Within r2SCAN+rVV10, the reaction Mo(CO)6 → Mo(CO)5* + CO* at a full inhibitor layer of bis(dimethylamino)dimethylsilane (bound by SiMe2(NMe2)2 → SiC4H12N* + C2H6N*; 1.3 per nm²) on clean tungsten (110) surface (surface cell area 1.48 nm²) (remark: other bonds change too; the inhibitors move aside, over an unknown barrier) is found to have a Mo–C distance of the forming or breaking bond in the activated complex of 3.15 Å, a Mo–W distance of the forming or breaking bond in the activated complex of 3.60 Å and a C–W distance of the forming or breaking bond in the activated complex of 2.20 Å.